Computed values

Crystal  Space group  System  Method  Remark  Result
alpha-cristobalite SiO2 (101) surface, single silanol coverage 4.9 /nm²  -  reaction O-Mo(NMe2)3* → O-MoH(NMe2)2* + MeN=CH2 (β-hydride elimination; following O-H* + Mo(NMe2)4 → O-Mo(NMe2)3* + HNMe2; the grafted Mo is bonded to one O of the surface), 1.63 nm² surface cell  RPBE//r2SCAN+rVV10  not checked against measurements  activation barrier 1.00 eV; reverse barrier (from the adsorbed products) 0.20 eV
AlMe2Cl adsorbed on fluorinated monoclinic ZrO2(-111), with 18.0 F per nm²  -  molecular adsorbate, areal density 0.75 nm⁻²  RPBE-D3//r2SCAN+rVV10  not checked against measurements; the surface is metastable, as it has a lower form; at best metastable, as a reacted form is lower in r2SCAN+rVV10; a bond of the surface opens  adsorption energy (against half a free [AlMe2Cl]2 molecule) -0.41 eV
clean Ru(0001) surface  -  reaction HfCp(NMe2)3 → C11H22HfN3* + H* (by C-H scission; HfCp(NMe2)3 = (cyclopentadienyl)tris(dimethylamido)hafnium) at a full inhibitor layer of methanethiol (bound by MeSH → CH3S* + ½ H2; 6.3 per nm²), 1.57 nm² supercell  r2SCAN+rVV10  an unconfirmed saddle; the inhibitors move aside, over an unknown barrier  Bader charge of the reacting Ru atom at the transition state 0.06 e; Bader charge of the reacting C atom at the transition state 0.45 e; Bader charge of the reacting H atom at the transition state -0.18 e
interstitial N at the coincidence interface of NiAl(110) with Ru(0001)  -  one solute atom per 0.93 nm², matched at 8:15 surface cells, rotated by 30°, Ru strained by -0.2% and -2.2%  DFT (r2SCAN)  not checked against measurements; an idealized interface, with no sites tried inside the Ru; the conductor would break within itself first  free-surface segregation energy from an interstitial site in bulk NiAl (negative if bound) (solute on the NiAl fracture surface) -1.77 eV
gaseous InF2I  -  name: difluoroiodoindium  ωB97M-V without VV10//ωB97X-D3(BJ)  -  dipole moment 2.70 D
zinc-blende Ge0.5Si0.5  F-43m  Nb_Ge defect, ordered supercell, defect charge +1, Nb displaced from the lattice site after relaxation, defect density 1e20 cm^-3, excluding scattering by free carriers  HSE06 (partly with r2SCAN force constants) + T-matrix and Boltzmann transport  the same calculation in r2SCAN missed its lab check on dopants that give free carriers; from a small supercell, whose images affect the defect strongly; the real, disordered material conducts heat much less well  reduction of the lattice thermal conductivity at 300 K 65 %; added thermal resistivity at 300 K 14 m K/kW
SbF3 → SbF2 + F (gas phase)  -  -  PBE0-D3(BJ)//ωB97X-D3(BJ)  not checked against measurements  bond dissociation energy at 0 K 4.82 eV
gaseous Rh(thd)⁺  -  doublet, cation of: (2,2,6,6-tetramethyl-3,5-heptanedionato)rhodium  ωB97X-D3(BJ)  -  zero-point energy 7.760 eV